Calculated properties

OH-terminated α-cristobalite SiO2(101) with 4.9 single Si-OH groups per nm², band of the bend of CH bonded to two C and Hf (mixed with the C-C stretch of CH bonded to two C and Hf; the 4th highest in wavenumber of 6 such; 4 modes per cell) at the reacting site after the step O-H* + HfCp2Me2 → O-Hf(C5H5)2Me* + CH4, simulation cell of 1.6 nm²
functional: rev-vdW-DF2
remark: such values missed their lab check in r2SCAN+rVV10; the product may have lower forms
intensity-weighted centroid of the harmonic frequencies: 1005 cm^-1

clean Ru(0001) surface, band of the antisymmetric C-H stretch of CH3 bonded to C (6 modes per cell) at the reacting site after the step SiH3(NiPr2) → SiH3* + NiPr2*, simulation cell of 1.0 nm²
functional: DFT-PBEsol
remark: such values missed their lab check in r2SCAN+rVV10; the product may have lower forms
intensity-weighted centroid of the harmonic frequencies: 3040 cm^-1

β-Si3N4(0001) with 6.0 NH2 and 6.0 NH per nm², band of the wag of BH2 bonded to B and N (mixed with the twist of BH2 bonded to B and N; the higher in wavenumber of 2 such; one mode per cell) at the reacting site after the step N-H* + B2H6 → N-B2H5* + H2, 1.5 nm² cell
functional: r2SCAN+rVV10
remark: such values missed their lab check in r2SCAN+rVV10; the product may have lower forms
harmonic normal-mode frequency: 1090 cm^-1

hexagonal La2O3 in P-3m1, N on O's site next to Zr on La's site, charge -2, at a 6-fold site of O, Cs symmetry, local vibrational mode: the only one, mainly a stretch of Zr-N
functional: DFT (r2SCAN)
remark: its lab check passed, but had no case like this
mode frequency (harmonic): 589 cm^-1
localised-mode wavenumber in the harmonic approximation for ¹⁵N rather than ¹⁴N on the defect's N site: 585 cm^-1

4H-SiC in #186, silicon-site magnesium paired with a carbon-site vacancy, 4H polytype, charge -2, Cs symmetry, local vibrational mode: the 2nd highest of 3, mostly of atoms other than the defect's Mg, in a phonon gap
functional: HSE06 at r2SCAN's lattice
remark: its lab check passed, but had no case like this
mode frequency (harmonic): 690 cm^-1

pristine wurtzite ZnO(10-10) surface, band of the Zn-O stretch of O bonded to Mo and Zn (mixed with the Zn-O stretch of O bonded to Mo and three Zn; one mode per cell) at the reacting site after the step MoO2Cl2 → MoO2Cl* + Cl*, simulation cell of 1.3 nm²
functional: DFT-PBEsol
remark: such values missed their lab check in r2SCAN+rVV10; the product may have lower forms
harmonic normal-mode frequency: 446 cm^-1

Ga1 P1, phosphorus-site nitrogen paired with the hydrogen interstitial, charge +1, C3v symmetry, local vibrational mode: the 3rd highest of 4, 2-fold degenerate
functional: HSE06 at r2SCAN's lattice
harmonic vibrational frequency (64-site supercell, single k-point): 461 cm^-1

AlN(10-10), with one OH on each top Al and one H on each top N, band of the Al-O stretch of OH bonded to Al (mixed with the motion of the slab's own bonds; 2 modes per cell) at the reacting site after the step O-H* + SiMe3(NMe2) → O-SiMe3* + HNMe2, 0.9 nm² cell
functional: DFT-PBEsol
remark: the product may have lower forms
intensity-weighted centroid of the harmonic frequencies: 758 cm^-1

O/Ir(111) at θ = 1/4 ML, fcc hollow sites, (2×2), band of the skeletal bend at C bonded to three C and Ru (mixed with the Ru-C stretch of CH bonded to two C and Ru; the 4th highest in wavenumber of 4 such; one mode per cell) at the reacting site after the step Ru(EtCp)2 → C14H17Ru* + H* (Ru(EtCp)2 dissociates at a C-H bond of an ethyl's CH3), simulation cell of 1.0 nm²
functional: DFT-PBEsol
remark: such values missed their lab check in r2SCAN+rVV10; the product may have lower forms
harmonic normal-mode frequency: 329 cm^-1

silicon (111) surface terminated with one OH group per outermost atom, band of the O-H stretch of OH bonded to Si (5 modes per cell) at the reacting site before the step O-H* + SiMe3(NMe2) → O-SiMe3* + HNMe2, simulation cell of 1.2 nm²
functional: DFT-PBEsol
remark: an idealized termination
intensity-weighted centroid of the harmonic frequencies: 3664 cm^-1

GaAs(110), with one OH on each top Ga and one H on each top As, band of the antisymmetric Si-C stretch of CH3 bonded to Si (mixed with the rock of CH3 bonded to Si; 2 modes per cell) at the reacting site after the step O-H* + SiMe3(NMe2) → O-SiMe3* + HNMe2, 1.4 nm² cell
functional: rev-vdW-DF2
remark: the product may have lower forms
intensity-weighted centroid of the harmonic frequencies: 663 cm^-1

bare Cu(111), band of the C-H stretch of CH3 bonded to N (mixed with the symmetric C-H stretch of CH3 bonded to Si; 2 modes per cell) at the reacting site after the step SiMe3(NMe2) → SiMe3* + NMe2*, 0.9 nm² cell
functional: r2SCAN+rVV10
remark: such values missed their lab check in r2SCAN+rVV10; the product may have lower forms
intensity-weighted centroid of the harmonic frequencies: 2973 cm^-1
band position with Morse anharmonic correction: 2827 cm^-1
harmonic wavenumber with deuterium substituted for hydrogen: 2194 cm^-1

2H-WS2 in #194, sulfur-site carbon paired with a tungsten-site vacancy, 2H polytype, at the measured lattice, charge 0, C1 symmetry, local vibrational mode: the 3rd highest of 6
functional: RPBE
mode frequency (harmonic): 482 cm^-1

amorphous HfO2 surface carrying 6.7 × 10¹⁴ OH/cm², band of the bend of OH bonded to two Hf (mixed with the Hf-O stretch of OH bonded to two Hf; the 6th highest in wavenumber of 6 such; one mode per cell) at the reacting site before the step O-H* + O-HfCl3* → (O)2HfCl2* + HCl (earlier: HfCl4 binds at O-H and loses Cl as HCl), simulation cell of 1.2 nm²
functional: rev-vdW-DF2
remark: such values missed their lab check in r2SCAN+rVV10; one small patch, and a learned potential made the glass
harmonic normal-mode frequency: 477 cm^-1

HfZrO4 in Pc, Sc on Hf's site next to Si on Hf's site, polar orthorhombic phase, Hf and Zr in alternate (001) planes, charge -1, C1 symmetry, local vibrational mode: the 3rd highest of 3
functional: DFT (r2SCAN)
remark: its lab check passed, but had no case like this; the structure may be metastable in r2SCAN; may lie within the host's longitudinal optical band
mode frequency (harmonic): 819 cm^-1
wavenumber ν̃ in the harmonic approximation (Si-30 replacing Si-28 on the defect's Si site): 809 cm^-1

amorphous InGaZnO4 surface carrying 6.9 × 10¹⁴ OH/cm², loss peak (mostly the O-H stretch of hydrogen-bonded OH bonded to Ga and In) in the infrared difference spectrum (after less before, reacting groups only, field normal to the surface, 20 cm-1 line width) of the step O-ZrCl3* + H2O → O-ZrCl2(OH)* + HCl (earlier: ZrCl4 binds at O-H and loses Cl as HCl), simulation cell of 1.2 nm²
functional: r2SCAN+rVV10
remark: such values missed their lab check in r2SCAN+rVV10; one small patch, and a learned potential made the glass; other bonds also changed, which the equation doesn't show; the product may have lower forms
harmonic normal-mode frequency: 3370 cm^-1

clean Al(111) surface, band of the torsion of CH3 bonded to N (3 modes per cell) at the reacting site after the step Hf(NMe2)4 → Hf(NMe2)3* + NMe2*, simulation cell of 1.1 nm²
functional: r2SCAN+rVV10
remark: such values missed their lab check in r2SCAN+rVV10; the product may have lower forms
intensity-weighted centroid of the harmonic frequencies: 338 cm^-1
harmonic wavenumber with deuterium substituted for hydrogen: 286 cm^-1

zinc blende SiGe, germanium-site tin paired with the fluorine interstitial, an ordered alloy, charge +1, C1 but nearly Cs symmetry, local vibrational mode: the 2nd highest of 5 found about its light atoms, mostly of atoms other than the defect's F
functional: RPBE at r2SCAN's lattice
remark: the defect has a further local mode, which wasn't calculated
harmonic vibrational frequency (64-site supercell, single k-point): 421 cm^-1

clean GaN(10-10), band of the O-H stretch of weakly hydrogen-bonded OH bonded to Ga (one mode per cell) at the reacting site after the step H2O(g) → OH* + H* (at two bonded surface atoms (bare Ga and bare N)), simulation cell of 1.3 nm²
functional: DFT-PBEsol
remark: the product may have lower forms
harmonic normal-mode frequency: 3618 cm^-1

O/Mo(110) (2×1), 0.5 ML in threefold hollow sites, band of the rock of CH3 bonded to N (mixed with the antisymmetric N-C stretch of CH3 bonded to N; the 4th highest in wavenumber of 4 such; one mode per cell) at the reacting site after the step SiMe3(NMe2) → SiMe3* + NMe2*, simulation cell of 1.1 nm²
functional: DFT-PBEsol
remark: such values missed their lab check in r2SCAN+rVV10; the product may have lower forms
harmonic normal-mode frequency: 996 cm^-1

Ga1 Sb1, antimony-site vacancy paired with the hydrogen interstitial, charge +2, C3v symmetry, local vibrational mode: the 2nd highest of 2, a bend or wag of H across its bond to Ga, 2-fold degenerate
functional: RPBE at r2SCAN's lattice
harmonic vibrational frequency (64-site supercell, single k-point): 437 cm^-1

In1 P1, oxygen interstitial, charge 0, C1 but nearly Cs symmetry, further mode above the host's phonon bands: the only one calculated, largest on a P with 4 In as neighbours
functional: DFT (r2SCAN)
remark: the defect has a further local mode, which wasn't calculated
mode frequency (harmonic): 351 cm^-1

surface-hydroxylated α-Al2O3(0001) with bridge-bonded OH at an areal density of 15.3 nm⁻², band of the bend of OH bonded to two Al (the highest in wavenumber of 3 such; 5 modes per cell) at the reacting site before the step Ru(dmbd)(CO)3 → Ru(dmbd)(CO)2* + CO (dmbd = 2,3-dimethylbutadiene), simulation cell of 1.4 nm²
functional: r2SCAN+rVV10
remark: such values missed their lab check in r2SCAN+rVV10
intensity-weighted centroid of the harmonic frequencies: 941 cm^-1
harmonic wavenumber with deuterium substituted for hydrogen: 707 cm^-1

cubic BAs, arsenic-site carbon paired with arsenic-site carbon, charge 0, Cs symmetry, local vibrational mode: the 6th highest of 12 found about its light atoms, in a phonon gap
functional: DFT (r2SCAN)
remark: its lab check passed, but had no case like this; the structure may be metastable in r2SCAN; a nearby empty level may soften the modes too much; further local modes may be missing
mode frequency (harmonic): 475 cm^-1
harmonic frequency with both ¹²C atoms of the defect replaced by ¹³C: 472 cm^-1
harmonic local vibrational mode (LVM) frequency with B-10 instead of B-11 at a site 1.59 Å away from the defect's C atom: 485 cm^-1